First-principles data

Task: estimate the DFT (PBE) result for the (11-20) face of trigonal Si2CGe (space group P3m1, trigonal) (3.4 Å thin film) (remark: doubtful: it includes the strain energy of another functional's geometry).
Answer: surface energy per unit area 0.40 J m-2